We ran r2SCAN+rVV10 on antiperovskite La3SnC and found that its net magnetic moment μ is 0.00 μ_B/atom.
When Tl2IF [R-3m] is calculated with r2SCAN+rVV10, the formation energy from the elements is -1.24 eV/atom.